{"formula": "Ga₂Al₅P₂As₅", "sg": "R3m, #160", "case": "-4.5% strain applied along the [1-100] axis", "xc": "GFN1-xTB (tight binding)", "ΔE vs. the undeformed cell [meV/atom]": 12.26, "stress along the uniaxial loading direction (positive for tension) [GPa]": -3.842}